MgZr2Ta3C6 (P-3m1)
functional: DFT-r2SCAN
density: 9.59 g/cm³
energy above competing phases: 71 meV/atom
cohesive energy: 7.51 eV/atom
states at Fermi level: 0.19 per eV per atom

ZnWN<sub>2</sub> (No. 194)
functional: DFT-r2SCAN
density: 11.57 g/cm³
energy above competing phases: 41 meV/atom
cohesive energy: 5.15 eV/atom

TaNi<sub>5</sub> (No. 65)
functional: DFT-r2SCAN
density: 11.43 g/cm³
energy above competing phases: 28 meV/atom
cohesive energy: 5.40 eV/atom
states at Fermi level: 0.72 per eV per atom

LiHf2N3 (P-3m1)
functional: DFT-PBEsol
density: 9.90 g/cm³
energy above competing phases: 54 meV/atom

Zn2P2S6 (C2/m)
functional: r2SCAN+rVV10
density: 3.24 g/cm³
energy above competing phases: -2 meV/atom
cohesive energy: 3.41 eV/atom
measured: density = 3.18 g/cm³ (monoclinic)

Ba3LaPd4 (P21/m)
functional: DFT-r2SCAN
density: 6.88 g/cm³
energy above competing phases: 14 meV/atom
cohesive energy: 3.95 eV/atom
states at Fermi level: 0.41 per eV per atom

La<sub>4</sub>Ni<sub>17</sub>Ru<sub>3</sub> (No. 189)
functional: DFT-r2SCAN
density: 8.78 g/cm³
energy above competing phases: 44 meV/atom
cohesive energy: 4.91 eV/atom
states at Fermi level: 0.98 per eV per atom

Bi<sub>8</sub>Se (No. 164)
functional: r2SCAN+D4
density: 9.79 g/cm³
energy above competing phases: 96 meV/atom
states at Fermi level: 0.76 per eV per atom

Mg2WMo5S8 (P1)
functional: r2SCAN+rVV10
density: 5.74 g/cm³
energy above competing phases: 33 meV/atom
cohesive energy: 5.12 eV/atom

RbZr<sub>4</sub>N<sub>5</sub> (No. 166)
functional: r2SCAN+rVV10
density: 6.36 g/cm³
energy above competing phases: 3 meV/atom
cohesive energy: 6.62 eV/atom
states at Fermi level: 0.17 per eV per atom

TlAg3F6 (P21/c)
functional: r2SCAN+rVV10
density: 7.23 g/cm³
energy above competing phases: 40 meV/atom
cohesive energy: 3.23 eV/atom

CsBa2CaGe4 (Pmmn)
functional: DFT-r2SCAN
density: 4.72 g/cm³
energy above competing phases: 64 meV/atom
cohesive energy: 3.36 eV/atom
states at Fermi level: 0.40 per eV per atom

Sr<sub>4</sub>TcO<sub>6</sub> (No. 167)
functional: DFT-r2SCAN
density: 5.49 g/cm³
energy above competing phases: 25 meV/atom
cohesive energy: 5.50 eV/atom

Fe(HSO<sub>4</sub>)(SO<sub>4</sub>) (No. 1)
functional: r2SCAN+U+rVV10
density: 2.86 g/cm³

Ti3Mo3Re (Pnma)
functional: DFT-r2SCAN
density: 9.46 g/cm³
energy above competing phases: 52 meV/atom
cohesive energy: 5.68 eV/atom
states at Fermi level: 1.13 per eV per atom

ZnSc<sub>2</sub>Se<sub>4</sub> spinel
functional: r2SCAN+rVV10
density: 4.76 g/cm³
energy above competing phases: 14 meV/atom
cohesive energy: 4.62 eV/atom

Mg<sub>4</sub>Se<sub>3</sub>S (No. 187)
functional: r2SCAN+rVV10
density: 3.87 g/cm³
energy above competing phases: 29 meV/atom
cohesive energy: 3.81 eV/atom

MgCd<sub>2</sub>Te<sub>3</sub> (No. 136)
functional: r2SCAN+rVV10
density: 4.88 g/cm³
cohesive energy: 2.63 eV/atom

Ti<sub>25</sub>WO<sub>53</sub> (No. 5)
functional: r2SCAN+U
density: 4.13 g/cm³
energy above competing phases: 34 meV/atom

Ti<sub>2</sub>Pt<sub>3</sub>AuAl<sub>14</sub> (No. 38)
functional: DFT-r2SCAN
density: 6.26 g/cm³
energy above competing phases: 20 meV/atom
cohesive energy: 4.67 eV/atom
states at Fermi level: 0.34 per eV per atom

RbPb<sub>26</sub>Se<sub>26</sub>F (No. 225)
functional: HSEsol
density: 8.21 g/cm³
energy above competing phases: 20 meV/atom

MnOs<sub>2</sub> (No. 10)
functional: DFT-r2SCAN
density: 17.62 g/cm³
energy above competing phases: 44 meV/atom
cohesive energy: 6.52 eV/atom
states at Fermi level: 0.62 per eV per atom

ZnGa<sub>2</sub>SiP<sub>4</sub> (No. 121)
functional: DFT-r2SCAN
density: 3.78 g/cm³
energy above competing phases: 1 meV/atom
cohesive energy: 3.63 eV/atom

Cs2K7Sb3 (P-3m1)
functional: optB86b-vdW
density: 3.27 g/cm³
energy above competing phases: 0 meV/atom

Zr<sub>3</sub>Ti<sub>2</sub>Si<sub>3</sub> (No. 62)
functional: DFT-r2SCAN
density: 5.23 g/cm³
energy above competing phases: 145 meV/atom
cohesive energy: 5.80 eV/atom
states at Fermi level: 0.50 per eV per atom

Ti<sub>4</sub>Sb<sub>7</sub>Se<sub>17</sub> (No. 143)
functional: r2SCAN+D4
density: 5.35 g/cm³
energy above competing phases: 77 meV/atom
states at Fermi level: 0.38 per eV per atom

Mg<sub>2</sub>CdBe<sub>2</sub>Te<sub>5</sub> (No. 5)
functional: r2SCAN+rVV10
density: 4.73 g/cm³
energy above competing phases: 32 meV/atom
cohesive energy: 3.19 eV/atom

HfZrTiSi<sub>4</sub>SbSe (No. 38)
functional: DFT-r2SCAN
density: 6.61 g/cm³
energy above competing phases: 16 meV/atom
cohesive energy: 5.26 eV/atom
states at Fermi level: 0.19 per eV per atom

CsPt4Si4 (I422)
functional: DFT-r2SCAN
density: 9.89 g/cm³
cohesive energy: 5.10 eV/atom
states at Fermi level: 0.302 per eV per atom

Rb3BiS3 (P213)
functional: DFT-r2SCAN
density: 3.85 g/cm³
energy above competing phases: -87 meV/atom
cohesive energy: 3.04 eV/atom

Si<sub>2</sub>O<sub>3</sub>S<sub>2</sub> (No. 15)
functional: DFT-r2SCAN
density: 2.29 g/cm³
energy above competing phases: 94 meV/atom
cohesive energy: 5.41 eV/atom

CrTiN<sub>2</sub> (No. 141)
functional: revTPSS
density: 5.83 g/cm³
states at Fermi level: 0.27 per eV per atom